Computed values

DFT-r2SCAN run on Sn3WO6 (C2/c) finished: static dielectric constant ε_0 = 28.8
PBE0 run on orthorhombic Bi2SiO5 (bismuth metasilicate) (Cmc2_1, #36) finished: static dielectric constant ε_0 = 34.3; vs lab value: static permittivity = 30 (orthorhombic)
r2SCAN0 run on GaSiO3 (I41/a) finished: static dielectric constant ε_0 = 6.1
r2SCAN0 run on forsterite (Mg2SiO4) (Pnma) finished: static dielectric constant ε_0 = 6.6; vs lab value: static permittivity = 6.22 (forsterite, 298 K)